DFT results

Ta$_{4}$FeCo [I422] (+3% shear deformation between [110] and [001]) was studied in EAM (force field), where its strain-induced change in total energy equals 2.331 meV/atom and its σ$_{shear}$ equals 1.634 GPa.

Ga$_{3}$AlAs$_{2}$Sb$_{2}$ [P3m1] (biaxially strained by -3% in the (11$\bar{2}$0) plane, cell otherwise fixed) was studied in PET-MAD-S 1.6 (machine-learned potential), where its strain-induced change in total energy equals 22.37 meV/atom and its mean in-plane normal stress in the tension-positive convention equals -4.934 GPa.